Computed values

- LaCu₅Si in Cm, spin polarization neglected: DFT (r2SCAN) crystallographic density Dx 7.36 g cm⁻³, atomisation energy per atom 4.27 eV per atom, electronic DOS g(EF) 0.339 per eV per atom